compound, space group, case, theory, crystallographic density D_x [g/cc]
Sr8HgSn7O24, "P-1, triclinic", no spin, r2SCANh, 6.60